The reaction MoCl5 → MoCl4* + Cl* at a full inhibitor layer of 3-hexyne (bound by hexyne → C6H9* + ½ H2; 3.2 per nm²), less one molecule per cell, on Ru(0001) (clean surface) (1.57 nm² cell) was studied in rev-vdW-DF2//r2SCAN+rVV10 (remark: not checked against measurements; its electronic state is in doubt), where its reaction energy (from the separated reactants to the adsorbed products) equals -3.32 eV.
the reaction Ta(HF)(NH)F4* → Ta(NH)F4* + HF* on N-terminated ε-TaN(10-11) was studied in RPBE//rev-vdW-DF2 (remark: a bond is so stretched that an adsorbate may be little more than its pieces; freeing the products takes more than this barrier; no saddle was found on the path; a reactant or product has no intact minimum; the top lies below the separated reactants or products), where its energy of the proposed path's top above the adsorbed reactant equals -0.13 eV.